Computed values

compound	symmetry	system	theory	lowest Γ-point phonon frequency excluding acoustic modes (imaginary reported as negative) [1/cm]
FeCoPd$_{2}$	Fm-3m, no. 225	-	MACE-MPA-0 (machine-learned potential)	118.9
trigonal tellurium	-	-	PBEsol+D4	80.21
KYHf$_{2}$O$_{6}$	I-42m, no. 121	-	MACE-MPA-0+D3(BJ) (machine-learned potential)	-162.7
2H-tungsten diselenide	-	-2.25% equibiaxial strain in (0001), other strain components zero	GFN1-xTB (tight binding)	27.02
ceria (cerium dioxide)	Fm-3m, no. 225	-	GGA-PBEsol	283.3
FeCoTi$_{4}$O$_{8}$	F-43m, no. 216	-	PET-OMat-S (machine-learned potential)	136.1
CoCu$_{3}$Al$_{8}$	C2, no. 5	-	SevenNet-0 (machine-learned potential)	44.43
CdZnBr$_{2}$I$_{2}$	Pmm2, no. 25	-	PET-OMAD-S+D3(BJ) (machine-learned potential)	23.62
cubic tungsten(VI) oxide	-	under uniaxial strain of -2% in the [110] direction	GGA-PBE	-298.7
HfV$_{3}$N$_{4}$	P4/mmm, no. 123	-	SevenNet-l3i5 (machine-learned potential)	-201.8
platinum disulfide (PtS$_{2}$)	P-3m1, no. 164	+3% [1-100] uniaxial strain, lateral dimensions fixed	optB88-vdW	276.2
ZrAlB$_{4}$	Pmmm, no. 47	-	GGA-PBE	147.7